Simulation summary

Hf4Zr2S3 (P-1); HSE06 hybrid DFT; mean atomic volume 19.5 Å3/atom
MgY2Pt3Ge4 (P-4m2), neutral Y vacancy, 30-atom cell, from the pure elements; DFT (PBEsol); formation energy 4.42 eV
Cu3Nb2O8 (P-1), (010) surface, 14.4 Å film; HSE06 hybrid DFT (remark: not the ground state; doubtful: it includes the strain energy of another functional's geometry); surface formation energy 2.49 J/m^2
ramsdellite TiO2 (Pnma), P substituting for O (site 1 of 2), 1 in 16; r2SCAN-L; net spin magnetic moment per cell 1 Bohr magnetons; largest atomic spin magnetic moment 0.367 Bohr magnetons
orthorhombic MgY3Ir2RhZn2 (010) (#38), film thickness 18.5 Å; r2SCAN+SOC; DOS within ~0.2 eV of E_F 0.433 states/eV per atom
rhombohedral ordered Mg0.2Zn0.8O (#160); MACE-MPA-0 (machine-learned potential); G_VRH 43.23 GPa; VRH-averaged elastic modulus E 116.5 GPa; C11 202.6 GPa; C12 97.63 GPa; C13 81.87 GPa; C33 214.8 GPa
orthorhombic InPd4BiSb2 (#44); r2SCAN meta-GGA; volumetric mass density 9.870 g/cm³; average nearest-neighbor distance 2.730 angstrom; lattice constant a 4.135 angstrom; unit cell dimension b 11.48 angstrom; cell parameter along the c axis 7.040 angstrom; average distance from Sb to its 6 nearest neighbors 2.753 angstrom
B4PAs2Sb (R3m), neutral Sb-on-P antisite, 32-atom cell; TASK; calculated widest gap in the density of states around E_F 0.900 eV; calculated HOMO-LUMO gap 0.900 eV
monoclinic Pb2Hf5ZrO14 (#6); r2SCAN50; calculated band-gap energy 6.99 eV
FeNi6 (R-3); SevenNet-0 (machine-learned potential); formation enthalpy -0.03 eV atom⁻¹
monoclinic ordered WTe1.25S0.75 (#8); r2SCAN+rVV10; formation enthalpy -0.39 eV atom⁻¹
willemite-type Zn2GeO4, Bi substitutional on Ge, on 1 of 6 sublattice sites; HSE06 hybrid DFT (remark: doubtful); calculated widest gap in the density of states around E_F 1.303 eV; vs observed: undoped Zn2GeO4 (R-3): band gap 4.68 eV
hexagonal Ta2CrB6 (#191), Al substitutional on B (site 1 of 2), on 1 of 24 sublattice sites; r2SCAN meta-GGA; substitutional energy 4.66 eV
monoclinic Sc2Ni6Si (100) (#12), film thickness 8.3 Å; HSE06 hybrid DFT; E_vac − E_F 3.83 eV
A15 Mo3Al, Sn substitutional on Al, on 1 of 8 sublattice sites; DFT-LDA; DOS within ~0.4 eV of E_F 0.468 states/eV per atom
monoclinic MoReS3Te (#6); LDA (VWN); DOS within ~0.4 eV of E_F 0.577 states/eV per atom
tetragonal LaCoPdP2 (#129); r2SCAN meta-GGA; formation enthalpy -1.08 eV atom⁻¹
Co2PdNi2 (R-3m), (10-11) surface, 4.4 Å film; r2SCAN+rVV10; calculated band-gap energy 0.00 eV
cubic TaTcIrAl (110) (#216), film thickness 10.9 Å; HSE06 hybrid DFT; calculated band-gap energy 0.00 eV
hexagonal WMo3Se6Te2 (#187), Sb substitutional on Te, on 1 of 6 sublattice sites; mTASK; calculated widest gap in the density of states around E_F 0.210 eV; calculated HOMO-LUMO gap 0.000 eV
tetragonal TiNb2Mo3 (110) (#123), film thickness 9.0 Å; PET-MAD-S 1.6 (machine-learned potential); surface formation energy 2.56 J/m^2
monoclinic Cd2Mn3O8 (110) (#12), film thickness 5.0 Å; HSE06 hybrid DFT (remark: not the ground state); largest atomic spin magnetic moment 2.821 Bohr magnetons
Pt4Zn3Ga (C2/m), Tl substituting for Ga, 1 in 4; DFT (PBEsol); DOS within ~0.4 eV of E_F 0.222 states/eV per atom
tetragonal CsNa2SbSe4 (#121), As substitutional on Se, on 1 of 16 sublattice sites; PBEsol+SOC; calculated HOMO-LUMO gap 0.257 eV